DFT results

* amorphous InGaZnO₄, O atom (bonded to 2 In, 1 Ga and 1 Zn; to 1 In, 1 Ga and 1 Zn without the defect; 2.61 Å from the defect) at an O vacancy holding one H (charge +1; as H on metal; the missing O was bonded to 2 In and 1 Zn; nearest metals In at 2.1 Å, In at 2.1 Å, Zn at 2.3 Å, Ga at 2.9 Å and Zn at 3.1 Å): r2SCAN meta-GGA (remark: such values missed their lab check; a learned potential made the glass; the structure isn't a minimum in HSE06) nuclear quadrupole coupling constant C_Q of ¹⁷O 2.37 MHz, electric-field-gradient (EFG) asymmetry η 0.84